Simulation summary

Ga3AlSe2S2 in P3m1 | LDA | hole mass (harmonic mean over directions) 0.452 m_e
Na₂NbO₄Tl in I4̄2m, +2% biaxial strain in the (110) plane | mBJ | hole mass (harmonic mean over directions) 2.386 m_e
MgZnS2 in Pmc21, -2.4% uniaxial strain along [010] | TASK | hole mass (harmonic mean over directions) 0.780 m_e
C₅FeS₅ in C2/c | r²SCAN | hole mass (harmonic mean over directions) 2.042 m_e
CsF₄P in C2 | LDA (remark: doubtful) | hole mass (harmonic mean over directions) 5.138 m_e
Ba₂Na₂O₂S₄U in P1̄, +3.6% uniaxial strain along [001], other dimensions held | r²SCAN | hole mass (harmonic mean over directions) 1.675 m_e
chromium diphosphide in P6̄m2 | r²SCAN (remark: doubtful: the gap is so narrow that the bands may be inverted) | hole mass (harmonic mean over directions) 0.584 m_e
BaGa₄O₇ in Pmn2₁ | r²SCAN | hole mass (harmonic mean over directions) 2.541 m_e
LaNbO4 in I41/amd | EV93 (remark: doubtful) | hole mass (harmonic mean over directions) 1.866 m_e
Rb2InGaAs2O in Cm, at 3 GPa | WC (remark: doubtful) | hole mass (harmonic mean over directions) 0.346 m_e
Cd₅HgS₃Te₃ in Cm, +1.6% biaxial strain in the (001) plane, other dimensions held | r²SCAN | hole mass (harmonic mean over directions) 0.243 m_e | mean in-plane stress, positive in tension 1.597 GPa
lead molybdate in I4₁/amd | r2SCAN+rVV10 | hole mass (harmonic mean over directions) 0.590 m_e
CI₂La₂ in P3̄m1 | r2SCAN+D3(BJ) | hole mass (harmonic mean over directions) 1.655 m_e | shear modulus (Hill average) 15.60 GPa | Young's modulus (Hill average) 40.07 GPa | elastic constant C11 80.32 GPa | elastic constant C12 31.63 GPa
Ca₅O₁₅Sb₃Ta in P3m1 | mBJ | hole mass (harmonic mean over directions) 2.022 m_e
naphthalene (C₁₀H₈), at 0.5 GPa | rVV10 | hole mass (harmonic mean over directions) 2.256 m_e
AgNi2IO6 in R3 | r²SCAN (remark: not the ground state; doubtful) | hole mass (harmonic mean over directions) 2.096 m_e